With HSE06 on r2SCAN geometries, we obtain for an O atom (neighbours Zn at 1.90 Å (which has 4 O), In at 2.08 Å (4 O), In at 2.15 Å (5 O); 3.02 Å from the defect) at an O vacancy (charge +1; the missing O was bonded to 1 In and 2 Zn; nearest metals In at 1.9 Å, Zn at 2.4 Å, Zn at 2.7 Å, Ga at 3.2 Å and Ga at 3.4 Å) in amorphous InGaZnO4 of low density (4.75 g/cm³) (remark: a learned potential made the glass; this form is never the stable one in HSE06) a s-projected atomic spin population (PAW sphere) of 0.011 electrons and a p-projected spin density integrated over the atomic PAW sphere of 0.071 electrons.